Calculations on YbBr₂ (ytterbium dibromide) [Pnnm] with DFT-r2SCAN yield a ρ_calc of 5.61 g/cm3, an energy relative to competing phases of 16 meV per atom and a cohesive energy per atom of 3.74 eV/atom. Calculations on In₂IrLa [Pbcm] with DFT-r2SCAN yield a ρ_calc of 9.97 g/cm3, an energy relative to competing phases of -11 meV per atom, a cohesive energy per atom of 4.67 eV/atom and a density of states at the Fermi energy of 0.42 per eV per atom. Calculations on GaCa₃As₃ [Pnma] with DFT-r2SCAN yield a ρ_calc of 4.01 g/cm3, an energy relative to competing phases of -22 meV per atom and a cohesive energy per atom of 3.73 eV/atom. Experiment gives GaCa3As3 (Pnma) a density of 4.02 g/cm³ (orthorhombic, calculated from X-ray cell). With DFT-r2SCAN, we obtain for AgLiGeF₆ [P3̄1c] a ρ_calc of 4.29 g/cm3, an energy relative to competing phases of 7 meV per atom and a cohesive energy per atom of 4.02 eV/atom.